DFT results

- Bi2TeSeS in C2/m: r2SCAN+D3(BJ) hole effective mass m$_{h}$* harmonically averaged over directions 0.260 m₀, alloy formation enthalpy from the C2/m parent compounds Bi$_{2}$Te$_{2}$S and Bi$_{2}$Se$_{2}$S 2.816 meV per atom
- BaAlInPo4 in I222: GGA-PBEsol hole effective mass m$_{h}$* harmonically averaged over directions 0.170 m₀, G$_{VRH}$ 13.86 GPa, isotropic Young's modulus in the Voigt–Reuss–Hill (VRH) scheme 34.78 GPa, highest Γ-point phonon frequency of the simulation cell 268.1 cm^-1, alloy formation enthalpy from the I422 parent compounds BaAl$_{2}$Po$_{4}$ and BaIn$_{2}$Po$_{4}$ 1.833 meV per atom, Poisson's ratio (Voigt–Reuss–Hill average) 0.254
- BaSrCd2Cr4O16 in P-4m2: GGA-PBEsol (remark: doubtful) hole effective mass m$_{h}$* harmonically averaged over directions 2.212 m₀
- alpha-Bi$_{2}$Te$_{3}$, two-dimensional (2D) nanosheet, 3 layers: rev-vdW-DF2 hole effective mass m$_{h}$* harmonically averaged over directions 1.140 m₀
- Sr$_{3}$Ba$_{3}$S$_{2}$Te$_{2}$Se$_{2}$ in P2/m: mTASK hole effective mass m$_{h}$* harmonically averaged over directions 0.601 m₀
- Ir2I5Br in Cm: HSE (remark: doubtful) hole effective mass m$_{h}$* harmonically averaged over directions 1.698 m₀
- SiC in R3m, two-dimensional (2D) nanosheet, 1 layer: LDA hole effective mass m$_{h}$* harmonically averaged over directions 0.486 m₀
- AgBGeO4 in I-4: OFR2 (remark: doubtful) hole effective mass m$_{h}$* harmonically averaged over directions 3.156 m₀
- RbLiZnO2 in C2/m: GGA-PBEsol hole effective mass m$_{h}$* harmonically averaged over directions 1.358 m₀, G$_{VRH}$ 30.67 GPa, isotropic Young's modulus in the Voigt–Reuss–Hill (VRH) scheme 78.77 GPa, Poisson's ratio (Voigt–Reuss–Hill average) 0.284, polycrystalline longitudinal elastic wave velocity v$_{l}$ 4.662 km/s
- ordered PbS$_{0.4}$Se$_{0.2}$Te$_{0.4}$ in Imm2: GGA-PBEsol (remark: doubtful: the gap is so narrow that the bands may be inverted) hole effective mass m$_{h}$* harmonically averaged over directions 0.105 m₀
- InScS$_{3}$ in Cmc2$_{1}$, two-dimensional (2D) nanosheet, 2 layers: rVV10 hole effective mass m$_{h}$* harmonically averaged over directions 1.249 m₀
- Al$_{2}$Ge$_{2}$O$_{7}$ in P2$_{1}$/c: r²SCAN (remark: doubtful) hole effective mass m$_{h}$* harmonically averaged over directions 1.799 m₀